Calculated properties

formula; symmetry; method; magnetization M [μB/atom]
orthorhombic MnScSi; Pnma, no. 62; HISS; 1.3